DFT results

At the r²SCAN level, W₂CuLi₂O₈ (P1̄) shows an elastic constant C11 of 211 GPa, an elastic constant C12 of 70.2 GPa, an elastic constant C13 of 64.8 GPa, an elastic constant C22 of 209 GPa, an elastic constant C23 of 72.4 GPa and an elastic constant C33 of 151 GPa.
At the r²SCAN level, In₃Sr₂ (Fdd2) shows an elastic constant C44 of 23.8 GPa, an elastic constant C55 of 21.9 GPa and an elastic constant C66 of 32.4 GPa.
According to r²SCAN, Ga₂CoMg (P2₁/c) has an elastic constant C46 of -1.7 GPa.
At the r²SCAN level, Ni₂MnMo (I4/mmm) shows an elastic constant C11 of 235 GPa, an elastic constant C12 of 163 GPa, an elastic constant C13 of 160 GPa, an elastic constant C33 of 306 GPa, an elastic constant C44 of 141 GPa and an elastic constant C66 of 145 GPa.
According to r²SCAN, Al₆PdRh₅ (Immm) (remark: elastically unstable) has an elastic constant C44 of 113 GPa, an elastic constant C55 of -8.4 GPa and an elastic constant C66 of 114 GPa.
According to r²SCAN, InNi₂Er₄Ge₄ (C2/m) has an elastic constant C11 of 181 GPa, an elastic constant C12 of 70.4 GPa, an elastic constant C13 of 41.6 GPa, an elastic constant C22 of 180 GPa, an elastic constant C23 of 64.0 GPa and an elastic constant C33 of 189 GPa.
According to r2SCAN+rVV10, YbOBr (P4/nmm) has an elastic constant C11 of 161 GPa, an elastic constant C12 of 38.1 GPa, an elastic constant C13 of 18.0 GPa, an elastic constant C33 of 31.6 GPa, an elastic constant C44 of 16.4 GPa and an elastic constant C66 of 49.4 GPa.
At the r²SCAN level, Sc3Fe2Ge4 (P-1) shows an elastic constant C24 of 3.5 GPa, an elastic constant C25 of 6.1 GPa, an elastic constant C26 of -4.3 GPa, an elastic constant C34 of -23.4 GPa, an elastic constant C35 of -5.5 GPa and an elastic constant C36 of -0.8 GPa.
According to r²SCAN, Nb₄Bi₅AgO₁₈ (Cm) has an elastic constant C44 of 47.3 GPa, an elastic constant C55 of 39.7 GPa, an elastic constant C66 of 61.4 GPa, an elastic constant C15 of 14.6 GPa, an elastic constant C25 of 7.3 GPa and an elastic constant C35 of 5.8 GPa.
At the r2SCAN+rVV10 level, Sr2ScInTe5 (Cmc21) shows an elastic constant C44 of 17.0 GPa, an elastic constant C55 of 25.0 GPa and an elastic constant C66 of 17.6 GPa.
According to r²SCAN, Zr₂HfSi₂ (P4/mbm) has an elastic constant C11 of 295 GPa, an elastic constant C12 of 62.6 GPa, an elastic constant C13 of 91.2 GPa, an elastic constant C33 of 206 GPa, an elastic constant C44 of 118 GPa and an elastic constant C66 of 92.3 GPa.
At the r2SCAN+rVV10 level, C6H12N4OS (P-1) shows an elastic constant C45 of -8.0 GPa, an elastic constant C46 of -1.1 GPa and an elastic constant C56 of 4.4 GPa.
At the r2SCAN+rVV10 level, GaAg₂Te₃ (Cc) shows an elastic constant C44 of 3.9 GPa, an elastic constant C55 of 9.7 GPa, an elastic constant C66 of 11.7 GPa, an elastic constant C15 of 4.6 GPa, an elastic constant C25 of -3.9 GPa and an elastic constant C35 of -0.2 GPa.
According to r2SCAN+rVV10, RaCl₂ (Fm3̄m) has an elastic constant C11 of 51.3 GPa, an elastic constant C12 of 22.5 GPa and an elastic constant C44 of 10.6 GPa.
According to r²SCAN, InRhCa₃ (Fmmm) has an elastic constant C44 of 19.2 GPa, an elastic constant C55 of 8.9 GPa and an elastic constant C66 of 2.5 GPa.
At the r²SCAN level, Sr₂NaIO₆ (P2₁/c) shows an elastic constant C46 of 3.4 GPa.
At the r²SCAN level, SrCa2TeO6 (P21/c) shows an elastic constant C46 of -2.0 GPa.
At the r²SCAN level, PdRuNiTa (Pmmm) shows an elastic constant C44 of 164 GPa, an elastic constant C55 of 149 GPa and an elastic constant C66 of 169 GPa.
According to r²SCAN, AgMg₄Y₅ (P4/mmm) has an elastic constant C11 of 67.0 GPa, an elastic constant C12 of 38.2 GPa, an elastic constant C13 of 39.4 GPa, an elastic constant C33 of 60.7 GPa, an elastic constant C44 of 38.8 GPa and an elastic constant C66 of 40.1 GPa.
According to r²SCAN, χ-Co₃W has an elastic constant C11 of 460 GPa, an elastic constant C12 of 196 GPa, an elastic constant C13 of 124 GPa, an elastic constant C33 of 481 GPa and an elastic constant C44 of 113 GPa.
At the r2SCAN+U level, TmMnO3 (Pnma) shows an elastic constant C44 of 75.2 GPa, an elastic constant C55 of 83.4 GPa and an elastic constant C66 of 104 GPa.
According to r2SCAN+rVV10, CuSbTe (C2/m) has an elastic constant C11 of 31.4 GPa, an elastic constant C12 of 9.6 GPa, an elastic constant C13 of 9.1 GPa, an elastic constant C22 of 93.4 GPa, an elastic constant C23 of 25.6 GPa and an elastic constant C33 of 55.8 GPa.
According to r²SCAN, In₂Pd₄Mg₃ (P3̄m1) has an elastic constant C11 of 182 GPa, an elastic constant C12 of 82.3 GPa, an elastic constant C13 of 62.2 GPa, an elastic constant C33 of 174 GPa, an elastic constant C44 of 27.9 GPa and an elastic constant C14 of -30.7 GPa.
At the r²SCAN level, Zn₉Au₂Sr (I4₁/amd) shows an elastic constant C11 of 136 GPa, an elastic constant C12 of 71.2 GPa, an elastic constant C13 of 51.7 GPa, an elastic constant C33 of 188 GPa, an elastic constant C44 of 42.8 GPa and an elastic constant C66 of 29.2 GPa.
At the r²SCAN level, CuBiO₂ (Immm) (remark: elastically unstable) shows an elastic constant C44 of 11.9 GPa, an elastic constant C55 of -1.4 GPa and an elastic constant C66 of 25.7 GPa.
According to r2SCAN+U, VSbO₂ (C2/m) has an elastic constant C44 of 30.2 GPa, an elastic constant C55 of 26.0 GPa, an elastic constant C66 of 62.2 GPa, an elastic constant C15 of 2.4 GPa, an elastic constant C25 of -4.7 GPa and an elastic constant C35 of -7.5 GPa.
According to r²SCAN, Sr2MgZn2 (Immm) has an elastic constant C44 of 16.6 GPa, an elastic constant C55 of 20.5 GPa and an elastic constant C66 of 21.3 GPa.
At the r2SCAN+U level, BaCr₂P₄O₁₄ (P1̄) shows an elastic constant C24 of 1.3 GPa, an elastic constant C25 of 1.8 GPa, an elastic constant C26 of -23.7 GPa, an elastic constant C34 of 1.2 GPa, an elastic constant C35 of 2.4 GPa and an elastic constant C36 of -5.2 GPa.
At the r²SCAN level, CuZrMg₂ (I4/mmm) shows an elastic constant C11 of 111 GPa, an elastic constant C12 of 56.7 GPa, an elastic constant C13 of 53.5 GPa, an elastic constant C33 of 96.7 GPa, an elastic constant C44 of 55.0 GPa and an elastic constant C66 of 50.5 GPa.
According to r2SCAN+U, MnAs₂O₇ (P2₁) has an elastic constant C46 of -26.9 GPa.
At the r²SCAN level, LaMg2Al9 (R-3m) shows an elastic constant C11 of 109 GPa, an elastic constant C12 of 55.5 GPa, an elastic constant C13 of 47.3 GPa, an elastic constant C33 of 132 GPa, an elastic constant C44 of 34.6 GPa and an elastic constant C14 of -1.2 GPa.
At the r²SCAN level, SnAu₃Mg₂La₃ (Amm2) shows an elastic constant C11 of 106 GPa, an elastic constant C12 of 59.1 GPa, an elastic constant C13 of 51.8 GPa, an elastic constant C22 of 94.4 GPa, an elastic constant C23 of 45.5 GPa and an elastic constant C33 of 96.0 GPa.